{"formula": "MoSb2S", "sg": "C2/m", "case": "(001) surface, ending in Sb over Sb and Mo", "xc": "r2SCAN", "tensile surface stress averaged over directions [N/m]": 0.3}
{"formula": "dicobalt germanide", "sg": "Pnma", "case": "(210) surface, top layer CoGe, then Co", "xc": "r2SCAN", "tensile surface stress averaged over directions [N/m]": 3.0}
{"formula": "U2W3Si4", "sg": "P21/c", "case": "(010) surface, top layer UW, then Si", "xc": "r2SCAN", "tensile surface stress averaged over directions [N/m]": 2.2}
{"formula": "tetragonal chromium monoboride", "case": "(101) surface, top layer Cr, then B and Cr", "xc": "r2SCAN", "tensile surface stress averaged over directions [N/m]": 0.5}
{"formula": "Zr2Al3", "sg": "Fdd2", "case": "(010) surface, top layer a half layer of Al, then Zr", "xc": "r2SCAN", "tensile surface stress averaged over directions [N/m]": 1.7}
{"formula": "PrNi2P2", "sg": "I4/mmm", "case": "(101) surface, top layer P, then Ni", "xc": "r2SCAN", "tensile surface stress averaged over directions [N/m]": 1.2}
{"formula": "Gd2US5", "sg": "Pnma", "case": "(110) surface, top layer S, then 2 S", "xc": "r2SCAN", "tensile surface stress averaged over directions [N/m]": 0.7}
{"formula": "La3FeGaS7", "sg": "P63", "case": "(10-10) surface, top layer a half layer of Fe, then 2 S", "xc": "r2SCAN", "tensile surface stress averaged over directions [N/m]": -0.3}